Computed values

| Crystal | Case | Theory | Remark | Result |
|---|---|---|---|---|
| non-crystalline HfO2 carrying 6.7 OH per nm² of surface | C atom (bonded to H and 2 O) of intact adsorbed HCOOH, coverage 0.84 × 10¹⁴ cm⁻² | PBEsol ΔSCF on r²SCAN+rVV10 geometries | its lab check passed, but had no case like this; one small patch, and a learned potential made the glass; at best metastable, as a reacted form is lower; less sure, as electrons probably drifted into a level that the hole pulls down | core-level C 1s binding energy (from the vacuum level of the adsorbate-free surface, calibrated to one measured line) 293.40 eV |
| corundum (Al2O3) | cobalt-for-aluminum substitution, net charge: -1, number of unpaired electrons: 3 | PBEsol | - | on-site force constant of Co (softest direction) 11.7 eV/Å²; on-site force constant of Co (intermediate direction) 17.2 eV/Å²; on-site force constant of Co (stiffest direction) 17.2 eV/Å² |
| amorphous InGaZnO4 cooled from the melt at 3 K/ps | O atom (bonded to 2 In, 1 Ga and 1 Zn at 1.96 to 2.26 Å), undefected host, quenched structure no. 5 | r²SCAN with semicore states | such values missed their lab check; a learned potential made the glass; the sign means little, as η is near 1 | quadrupole coupling C_Q of ¹⁷O -2.02 MHz |
| bond scission of adsorbed CH2CO that gives CH2C* and O* on ruthenium (10-15) | - | optB88-vdW//rev-vdW-DF2 | the same calculation in rev-vdW-DF2 missed its lab check | activation barrier from the adsorbed reactant 0.43 eV; energy of the transition state relative to the gas-phase reactant -1.85 eV |
| the aqueous equilibrium [TiO(C3H2O4)(H2O)3] + C3H4O4 ⇌ [Ti(C3H3O4)2(OH)2(H2O)] + H2O | ligand, in any protonation state: malonate | PBE0-D3(BJ)/SMD//B3LYP-D4 with no outer waters | not checked against measurements, and ωB97M-V/SMD's mean absolute error on binding constants is 8.1 log units | log10 of the equilibrium constant at 25 °C 2.0 |
| hydrolysis of the Si-H bond of Si(SiH3)(SnH3)(OH)-H (SiGeSn cluster model) in water | extra explicit H2O: 3, medium: pure water, mechanism: direct with no adduct | LC-ωPBE-D3(BJ)/SMD//B3LYP-D4 | this method missed its lab check; the change with temperature is unreliable | log10 of the Eyring rate per bond in s⁻¹ (80 °C, in pure water) -5.3; log10 of the Eyring rate per bond in s⁻¹ (160 °C, in pure water) -3.6 |
| Si-Ge bond breaking by HF2⁻(aq) in SiGe modeled as a Si(GeH3)2F-GeH3 cluster | associative pathway, 3 additional explicit waters, etchant concentration 1 mol/L | ωB97M-V/C-PCM//B3LYP-D4 | this method missed its lab check | Gibbs energy of the reactant complex relative to the separated reactants (25 °C) 23.5 kJ/mol; Gibbs energy of the first intermediate relative to the separated reactants (adduct, 25 °C) 14.6 kJ/mol; Gibbs energy of the second intermediate relative to the separated reactants (with the bond broken and a new group on the center, 25 °C) 46.1 kJ/mol; Gibbs energy of the product complex relative to the separated reactants (25 °C) -79.9 kJ/mol |
| dried amorphous SiO2, with strained, exposed Si and 1.4 free OH per nm² | B2H6 adsorbed, 1.45 nm² cell | HSE06-D3(BJ)//r²SCAN+rVV10 | not checked against measurements; one patch of a glass that a learned potential made; the slab has a lower form | molecular adsorption energy (negative if bound) -0.45 eV |